Computed values

At the SevenNet-0 (machine-learned potential) level, CsCl-type TiZn shows a volume of 16 Å³/atom.
At the DFT (PBE) level, ZrN (zirconium nitride) in P6_3/mmc, No. 194 shows a density of 6.969 g/cm³, a mean distance to the nearest neighbour of 2.327 Å, a lattice constant a of 3.195 Å, a lattice constant c of 5.673 Å and a mean distance from the Zr site to its 6 nearest neighbours of 2.327 Å. In the lab, ZrN (Fm-3m) shows a density of 7.1 g/cm³.
According to RPBE, La2Zr2O7 (lanthanum zirconate) in Fd-3m, No. 227 (uniaxial strain ∥ [001]: +3%) has a mean electron mass of 1.11 m_e.
At the DFT (PBEsol) level, MnFe7B4 in Cmm2, No. 35 (biaxially strained by +2.4% in the (001) plane) shows a density of states within about 0.4 eV of the Fermi level of 0.903 states/eV per atom, a spin polarisation near the Fermi level of -5.15 %, a largest spin moment on one atom of 1.825 μB, an energy relative to the unstrained cell of 14.21 meV/atom and a mean in-plane stress, positive in tension of 10.95 GPa.
At the Stillinger-Weber (force field) level, CdZnSeTe in Pmm2 shows a lowest optical phonon at the zone centre (negative if imaginary) of 97.13 cm⁻¹.
At the r²SCAN+rVV10 level, α-lead(II) oxide (remark: without LO-TO splitting) shows a top optical phonon of 419 cm-1.
According to DFT (PBE), WMo2ReS8 in Pmm2, No. 25 (remark: doubtful: it includes the strain energy of another functional's geometry) has an energy of formation of -0.7 eV/atom.
At the DFT (PBEsol) level, Ga3AlN4 in Pm (-3% biaxial strain in the (001) plane) shows a volume of 11 Å³/atom.
According to r²SCAN+D3(BJ), AsI3 (arsenic triiodide) in R-3, No. 148 (uniaxial strain ∥ [1-100]: +2%, transverse dimensions constant) has an energy relative to the unstrained cell of 0.982 meV/atom and a uniaxial stress, positive in tension of 0.407 GPa.
According to PET-OMAD-S (machine-learned potential), ordered Mg0.25Zn0.75O in P3m1, No. 156 has a volume of 12 Å³/atom.
At the PET-MAD-S 1.6 (machine-learned potential) level, SnSe2O6 in Pa-3 (-1.5% uniaxial strain along [001]) shows an energy relative to the unstrained cell of 0.284 meV/atom and a uniaxial stress, positive in tension of -0.415 GPa.
At the DFT (PBE) level, a sheet of Ga2Se2Te (on the lattice of Sb2Se2Te) shows a lowest optical phonon at the zone centre (negative if imaginary) of -140.9 cm⁻¹.
At the rev-vdW-DF2 level, Cd4SSe2Te in P4mm shows an energy of formation of -0.4 eV/atom.
According to MACE-MPA-0 (machine-learned potential), MgZnAl4O8 in F-43m, No. 216 (uniaxial strain ∥ [001]: -1%) has a volume of 10 Å³/atom.
According to DFT (PBEsol), Mg2Zn3O5 in Imm2 (+1.5% biaxial strain in the (010) plane) has a hole mass (harmonic mean over directions) of 1.190 m_e, an energy relative to the unstrained cell of 3.526 meV/atom and a mean in-plane stress, positive in tension of 3.358 GPa.
At the MACE-MPA-0 (machine-learned potential) level, AlBN2 in R3m, No. 160 shows a lowest optical phonon at the zone centre (negative if imaginary) of 295.9 cm⁻¹.